Simulation summary

1. ScIrPdIn in F-43m, no. 216: r²SCAN formation energy -0.80 eV atom⁻¹
2. Ba7Bi3N2 in Cmmm, no. 65: r²SCAN+rVV10 formation energy -1.00 eV atom⁻¹
3. Ni2FeTe6 in C2/m: r²SCAN+rVV10 formation energy -0.17 eV atom⁻¹
4. Pb2TmPaS6 in R3, no. 146: r²SCAN+rVV10 formation energy -1.47 eV atom⁻¹
5. RbAgUSe3 in Cmcm, no. 63: r²SCAN+rVV10 formation energy -1.28 eV atom⁻¹
6. Ca2Ti6O11N2 in Cm, no. 8: r²SCAN formation energy -3.04 eV atom⁻¹
7. LiCrGeO4 in Imma: r²SCAN+U formation energy -2.24 eV atom⁻¹
8. Cu2AuSbSe4 in I-42m, no. 121: r²SCAN formation energy -0.14 eV atom⁻¹
9. BaTaSbS6 in P312, no. 149: r²SCAN+rVV10 formation energy -1.03 eV atom⁻¹
10. LaPd4Pt2 in I4/mmm, no. 139: r²SCAN formation energy -0.58 eV atom⁻¹
11. RuCuZnGa in F-43m, no. 216: r²SCAN formation energy -0.15 eV atom⁻¹
12. Ba2ZnIn4Ga3 in P-4m2, no. 115: r²SCAN formation energy -0.47 eV atom⁻¹